Formula, Case, Method, Remark, Result
"a-InGaZnO4 (low density, 5.53 g/cc)", "In atom (neighbours O at 2.05, 2.13, 2.16, 2.17 and 2.31 Å; nearest metal Ga at 3.10 Å; 2.26 Å from the defect) at an O vacancy (charge +2; the missing O was bonded to 2 In and 2 Ga; nearest metals In at 2.3 Å, Ga at 2.5 Å, In at 2.6 Å, Ga at 3.0 Å and Ga at 3.3 Å)", HSE06 on r2SCAN geometries, "such values missed their lab check, which had only other elements; a learned potential made the glass", ¹¹⁵In quadrupolar coupling constant C_Q 285 MHz; asymmetry parameter of the nuclear quadrupole interaction 0.32
amorphous In-Ga-Zn oxide (In:Ga:Zn = 3:1:2), "In atom (bonded to 5 O at 2.01 to 2.15 Å), defect-free, quenched sample 1", HSE06 on r2SCAN geometries, "such values missed their lab check, which had only other elements; a learned potential made the glass", ¹¹⁵In quadrupolar coupling constant C_Q 140 MHz